DFT results

Mg3Se2S (No. 9) | HSE06 | theoretical minimum direct band gap: 3.83 eV
Lu2NS (No. 194) | the bands' velocities (r²SCAN, with PBEsol's spin-orbit correction) | plasma energy ħω_p calculated with r2SCAN, including any SOC shift: 4.17 eV
TiV2C2 (Immm) | r2SCAN | density: 5.22 g/cm³ | E_hull (compound itself excluded from the hull): 13 meV/atom | atomisation energy per atom: 6.58 eV/atom | total density of states (TDOS) at E_F: 0.36 per eV per atom
W3MnB4 (No. 25) | r2SCAN | modulus of rigidity: 207 GPa | Young's modulus (Y): 511 GPa
MgPd5Te (No. 123) | PBEsol | density: 9.79 g/cm³ | E_hull (compound itself excluded from the hull): -35 meV/atom | total density of states (TDOS) at E_F: 0.26 per eV per atom
P2Te2O9 (Cc) | DD-r²SCANH with spin-orbit coupling | minimum direct energy gap less the fundamental gap with the dielectric-dependent hybrid DD-r²SCANH: 0.02 eV
ZrGe7O16 (No. 71) | DD-r²SCANH with spin-orbit coupling | theoretical bandgap: 4.96 eV
Ge3Sb4O12 (I-43d) | r2SCAN | density: 5.07 g/cm³ | E_hull (compound itself excluded from the hull): 8 meV/atom | atomisation energy per atom: 4.54 eV/atom
Hf3SiC (Cmcm) | the bands' velocities (r²SCAN, with PBEsol's spin-orbit correction) | r2SCAN plasma frequency: 4.00 eV
Ni2MnTi3(AsO4)6 (R3) | r²SCAN+U | E_f: -1.90 eV/atom
ordered Hf0.25Zr0.75O2 (No. 121) | r2SCAN | bulk modulus B_0: 190 GPa
Ca3Al2N4 (C2/c) | Boltzmann equation in r²SCAN | off-diagonal share of the lattice thermal conductivity at 300 K from r2SCAN Boltzmann transport: 10.00 % | highest-to-lowest directional ratio of lattice thermal conductivity κ_l at 300 K obtained by solving the BTE with r2SCAN force constants: 1.30 | smallest eigenvalue of the κ_L tensor at 300 K (r2SCAN-BTE): 5.08 W/mK | mean relative phonon linewidth at 300 K (r2SCAN): 1.8 % | r2SCAN BTE lattice thermal conductivity at 300 K, averaged over x, y and z: 5.75 W/mK
ordered Mg0.25Zn0.75Se (No. 121) | r²SCAN+rVV10 | net spin moment: 0.00 Bohr magnetons per atom
BaAg3Al5 (No. 63) | PBEsol | bulk modulus B_0: 72 GPa
indium metaphosphate (InP3O9) (No. 9) | HSE06 | theoretical bandgap: 6.62 eV; vs experiment: InP3O9 (phase not stated): band gap = 5.6 eV
sudovikovite (platinum(IV) selenide) | r²SCAN+D4 | modulus of rigidity: 28 GPa | Young's modulus (Y): 68 GPa
In4SbTe3 (I4/mmm) | r²SCAN+rVV10 | density: 6.89 g/cm³ | E_hull (compound itself excluded from the hull): 42 meV/atom | atomisation energy per atom: 2.95 eV/atom | total density of states (TDOS) at E_F: 0.33 per eV per atom
Ni5Zn2Sb (I4/mmm) | r2SCAN | average interband ε_2 from 800 to 2500 nm: 39.5 | average C_abs/V of a small sphere in water (λ = 700–1350 nm): 4.4 μm² per μm³ | average C_abs/V of a small sphere in water (λ = 400–700 nm): 22.5 μm² per μm³
CdBeS2 (I-42d) | r²SCAN+rVV10 | mean atomic volume: 18.8 Å^3/atom
ZnZrNb2O8 (No. 15) | HSE06 | high-frequency dielectric constant: 4.69 | frequency of the lowest Γ-point optical mode: 75 cm-1 | highest optical phonon frequency for q → 0 including the nonanalytic term: 865 cm-1
Ti2VO4 (No. 15) | r²SCAN+U with independent particles and r²SCAN+U's gap | polarization-dependent absorption edge shift: 0.04 eV | ion-clamped dielectric constant within the independent-particle approximation (IPA): 6.69 | α at λ = 589 nm: 24.79 per μm | maximum theoretical power conversion efficiency (PCE) of a solar absorber layer 50 nm thick: 18.6 %
ScB4 (No. 127) | r2SCAN | modulus of rigidity: 106 GPa | Young's modulus (Y): 266 GPa
TiSCl (Pmmn), (013) surface | r²SCAN+rVV10 | surface energy per unit area: 0.27 J/m^2
Rb2CoCl5 (No. 123) | r²SCAN+U | theoretical bandgap: 0.71 eV
Co2VSi (Fm-3m) | r²SCAN, with independent particles | extinction coefficient κ of the film at a wavelength of 365 nm: 4.36 | n (film, λ = 365 nm): 2.91
DyAlGe (No. 63) | r2SCAN | E_f: -0.73 eV/atom
Sr2Cu3Ga5 (Ibam) | r2SCAN | CIELAB a* − b*: -15.4
CaZnTeSe (No. 160) | DD-RSH-CAM with spin-orbit coupling | theoretical bandgap: 2.81 eV
Mg13Ir3(01-12) surface (No. 167) | r2SCAN (remark: perhaps lowered by a distortion) | surface energy per unit area: 0.95 J/m^2
Hf2CuAl3 (R-3m) | vdW-DF-cx | mean atomic volume: 16.3 Å^3/atom
Ti10Ga3Sb3 (Fmm2) | r2SCAN | E_f: -0.59 eV/atom
ZnSnGeAsP (P1) | HSE06 | theoretical bandgap: 0.39 eV